Relaxed structures from a DFT study of the gas-phase addition OsO4 + H2S → OsO3(OH)(SH)

They can include metastable forms and fragments. Learned potentials proposed many of the starting structures.

A free molecule (2 H, 4 O, 1 Os and 1 S atoms, singlet), relaxed in ωB97X-D3(BJ):
8
pbc="F F F"
Os -0.474 0.45 -0.05
O -0.806 -1.311 0.72
H -0.146 -1.63 1.348
O 0.361 1.648 -0.921
O -1.877 0.253 -0.954
O -0.656 1.194 1.448
S 1.433 -0.788 -0.51
H 2.165 0.185 -1.081
